First-principles data

Within rev-vdW-DF2, the reaction CH₃C(CH)CH₂* + O* → CH₃C(CH)CH* + OH* on the Mo(110) surface is found to have a C-H distance in the transition state (breaking bond) of 1.51 Å, a H-O distance in the transition state (forming bond) of 1.20 Å, a magnitude of the transition state's imaginary frequency (rigid slab) of 1318 cm-1, a net Bader charge on the adsorbate in the transition state of -1.90 e and a zero-point correction to the forward barrier of -0.10 eV.
the surface reaction CH₃CCHC_ads → CH₂CCHC_ads + H_ads on single-crystal Ru(101̄1) was studied in rev-vdW-DF2, where its C-H distance in the transition state (breaking bond) equals 1.54 Å, its magnitude of the transition state's imaginary frequency (rigid slab) equals 927 cm-1, its net Bader charge on the adsorbate in the transition state equals -0.94 e and its zero-point correction to the forward barrier equals -0.13 eV.